First-principles data

compound, symmetry, functional, result
La2Pd4GaAl, "P-3m1, trigonal", r2SCAN, nearest neighbours (Pd–Al) 2.63 Å; nearest neighbours (Pd–Ga) 2.63 Å; nearest neighbours (La–Pd) 3.07 Å
La3RuPt2Sn3, P-62m, r2SCAN, states at the Fermi level per eV per atom of its element (La 5d) 0.60; states at the Fermi level per eV per atom of its element (La 4f) 0.086; states at the Fermi level per eV per atom of its element (Ru 4d) 0.82; states at the Fermi level per eV per atom of its element (Pt 5d) 0.16; states at the Fermi level per eV per atom of its element (Sn 5s) 0.019; states at the Fermi level per eV per atom of its element (Sn 5p) 0.54
La2CrC2, P42/mnm, r2SCAN + spin-orbit coupling, magnetic anisotropy constant 0.37 MJ/m³; magnetic anisotropy energy 0.20 meV per magnetic atom; spin magnetisation 0.13 T
Ca11Zn4In9, "Cmmm, orthorhombic", r2SCAN, "electrons per atom (filled shells, Zn 3d) 10; band centre from the Fermi level (filled shells, Zn 3d) -7.41 eV; electrons per atom (filled shells, In 5s) 1.5; band centre from the Fermi level (filled shells, In 5s) -5.27 eV; electrons per atom (filled shells, In 5p) 3.0; band centre from the Fermi level (filled shells, In 5p) -1.70 eV"